{"formula": "BiO6TeY", "sg": "P-31c, #163", "xc": "DFT (r2SCAN)", "K/μ": 2.15, "longitudinal sound velocity [km/s]": 5.56, "transverse sound velocity [km/s]": 2.98, "average speed of sound [km/s]": 3.33, "Debye temperature (ΘD) [K]": 408, "κ_min [W/(m K)]": 1.1}